DFT results

Within PBEsol, the point defect Y_Sc in AuSc in Pm-3m (1 in every 16 substituted) is found to have a substitution energy of 0.05 eV.

Within r²SCAN+D4, the point defect N_P (site 1 of 4) in AlGa5P6 in Pmm2 (1 in every 12 substituted) is found to have a substitution energy of 0.17 eV.

Within PET-OMAD-S (machine-learned potential), the point defect Ti_Sc in Sc2C in P-3m1 (1 in every 18 substituted) is found to have a substitution energy of -0.18 eV.

Within r²SCAN+SOC, the point defect Zn_Si (next to 1 Ge, 4 Mo, 4 Si and 1 W) in MoW2Ge3Si3 in Fmm2 (1 in every 12 substituted) (remark: doubtful: it includes the strain energy of another functional's geometry) is found to have a substitution energy of 0.98 eV.

Au substituting for In in D019 Ti3In in P63/mmc (1 in 6) was studied in r²SCAN+SOC, where its substitution energy equals 0.04 eV.

Within r2SCAN, the point defect Sn_Al in AlGaNiRu in Pmmm (1 in every 8 substituted) is found to have a substitution energy of 2.20 eV.

The point defect Ag_Cr in L12-ordered Pt3Cr (1 in every 8 substituted) was studied in PBEsol (remark: doubtful), where its substitution energy equals 0.93 eV.

Within PBEsol, the point defect Ti_Sc (site 2 of 3) in Sc5Si6 in P2/m (1 in every 20 substituted) is found to have a substitution energy of 0.34 eV.

The point defect Al_Co (next to 8 Co, 2 Mo and 2 Ti) in Co6MoTi in P4/mmm (1 in every 24 substituted) was studied in PBEsol, where its substitution energy equals -0.43 eV.

A Rb-for-K substitution in KNa2CrO4 in I-42m (1/4 substitution) was studied in HSE06 (remark: doubtful: it includes the strain energy of another functional's geometry), where its substitution energy equals 0.01 eV.

Sn substituting for As (site 3 of 4) in Ga4Al3As4Sb3 in P1 (1 in 8) was studied in HSE06 (remark: doubtful: it includes the strain energy of another functional's geometry), where its substitution energy equals 1.88 eV.

Within PBEsol, the point defect Cl_Se (3-fold site) in Cd2BaCs2Se4 in C2/m (1 in every 12 substituted) is found to have a substitution energy of 0.21 eV.

The point defect Ca_Sr in RhSrBaGe in R3m (1 in every 7 substituted) was studied in HSE06, where its substitution energy equals -0.03 eV.

Within r²SCAN+rVV10, the point defect Fe_Sb (site 2 of 3) in hexagonal Sb2Te in P-3m1 (1 in every 24 substituted) (remark: doubtful) is found to have a substitution energy of 0.36 eV.

Within optPBE-vdW, the point defect Sc_Zr (next to 1 Al, 12 Ni and 3 Zr) in AlNi8Zr3 in Cm (1 in every 9 substituted) (remark: doubtful: it includes the strain energy of another functional's geometry) is found to have a substitution energy of -0.20 eV.

Within BLYP+D3, Sb substituting for Sn in K2PbSn2Se4 in C2/m (1 in 12) (remark: doubtful: it includes the strain energy of another functional's geometry) is found to have a substitution energy of 1.02 eV.

Within LDA, the point defect Si_Ga in Al2GaBAs4 in R3m (1 in every 4 substituted) (remark: doubtful: it includes the strain energy of another functional's geometry) is found to have a substitution energy of 1.07 eV.

The point defect Se_O (site 2 of 4) in carlfriesite (CaTe3O8) (1 in every 16 substituted) was studied in LDA (remark: doubtful: it includes the strain energy of another functional's geometry), where its substitution energy equals 4.31 eV.

Within HSE06, the point defect Cu_Cd (site 1 of 3) in ordered Cd0.6Hg0.2Zn0.2S in P1 (1 in every 9 substituted) (remark: doubtful: it includes the strain energy of another functional's geometry) is found to have a substitution energy of 2.03 eV.

Within r²SCAN-L, the point defect Au_Li in Ta4SrLi3O12 in Im-3 (1 in every 6 substituted) (remark: doubtful: it includes the strain energy of another functional's geometry) is found to have a substitution energy of 5.15 eV.

The point defect Tl_Ga in Ga2In9Mg in P4/mmm (1 in every 4 substituted) was studied in PET-OMAD-S (machine-learned potential), where its substitution energy equals -0.02 eV.

The point defect Ni_Cu in CuPt6W in P4/mmm (1 in every 4 substituted) was studied in PBEsol, where its substitution energy equals 0.41 eV.

Within SevenNet-0 (machine-learned potential), the point defect Li_Zn in Ga3Zn3V in R-3m (1 in every 12 substituted) is found to have a substitution energy of -0.21 eV.

The point defect Te_Bi in rhombohedral double perovskite TaBiBa2O6 (1 in every 4 substituted) was studied in r²SCAN+rVV10, where its substitution energy equals 2.30 eV.

Ba substituting for K (12-fold site) in K8Na3Tl13 in R-3m (1 in 8) was studied in LDA (remark: doubtful: it includes the strain energy of another functional's geometry), where its substitution energy equals -0.54 eV.

Within PBEsol+D3(BJ), Pb substituting for Al (site 2 of 3) in Al3P2As in Cmc21 (1 in 36) (remark: doubtful: it includes the strain energy of another functional's geometry) is found to have a substitution energy of 2.33 eV.

The point defect Ta_Ti (14-fold site) in Mn4NbTi3 in Pmmm (1 in every 12 substituted) was studied in r2SCAN, where its substitution energy equals -0.23 eV.

Within HSE06, Hg substituting for Cu (site 1 of 2) in Cu3AsS4 in I-42m (1 in 15) is found to have a substitution energy of 1.48 eV.

Within r²SCAN+rVV10, Si substituting for P in LiMnPO5 in P-1 (1 in 4) is found to have a substitution energy of 0.53 eV.

The point defect Ta_Zr in Pt5ZrSb in P4/mmm (1 in every 4 substituted) was studied in r²SCAN+SOC (remark: doubtful: it includes the strain energy of another functional's geometry), where its substitution energy equals 1.61 eV.

Within r²SCAN+rVV10, the point defect Ag_V in V2CaO5 in P2_1/m (1 in every 8 substituted) (remark: doubtful: it includes the strain energy of another functional's geometry) is found to have a substitution energy of 6.70 eV.

Within LDA, the point defect Co_P in Zn2PN3 in Cmc2_1 (1 in every 6 substituted) (remark: doubtful: it includes the strain energy of another functional's geometry) is found to have a substitution energy of 4.76 eV.